Computed values

Ru [#194], Si_Ru-N_i pair, 96-site supercell, 1.70 Å apart, sharing no host neighbours, N beside 4 Ru
functional: DFT (r2SCAN)
shortest nitrogen-ruthenium distance: 1.93 Å